DFT results

r²SCAN+rVV10 run on Ni₀.₇₅Pd₀.₂₅Te₂ (space group P3̄m1), randomly mixed alloy finished: volume per atom = 23.1 Å^3/atom
r2SCAN run on moissanite-6H (SiC) finished: cohesion energy = 6.44 eV atom⁻¹, mass per unit volume = 3.22 g/cm^3; vs experiment: cohesive energy 6.34 eV per atom (6H), density 3.2 g/cm³ (α (6H))